DFT results

| formula | symmetry | theory | result |
|---|---|---|---|
| hexagonal molybdenum phosphide | - | PBEsol | density of states within about 0.2 eV of the Fermi level 0.386 states/eV per atom; mean Fermi velocity 6.273 10⁵ m/s; shear modulus (Hill average) 145.8 GPa; Young's modulus (Hill average) 363.3 GPa; elastic constant C11 366.8 GPa; elastic constant C12 132.2 GPa |
| KLaTe₂ | R-3m, no. 166 | GW (G0W0 from PBEsol) | calculated smallest direct gap 3.150 eV |